DFT results

* CuGa7 (space group Fm-3m): GGA-PBEsol formation energy 0.0 eV atom⁻¹
* Ga4AlAs2N3 (space group No. 1): r²SCAN mean nearest-neighbour (NN) distance of arsenic for a coordination number of 4 2.384 Å